First-principles data

NiMgO₂ in #166, (11-20)-oriented surface, d_slab = 8.9 Å by PBE (remark: doubtful: it includes the strain energy of another functional's geometry) → surface formation energy 2.05 J m⁻²
Ni₂FeMn in #123, (1 1 0)-oriented surface, d_slab = 3.7 Å by MEAM (force field) → surface formation energy 1.92 J m⁻²
InScAl2O6 in P21/c, (010) surface, 5.1 Å film by PBE → surface formation energy 0.81 J m⁻²
CdMgS₂ in #160, (11-20)-oriented surface, d_slab = 4.1 Å by r2SCAN → surface formation energy 0.48 J m⁻²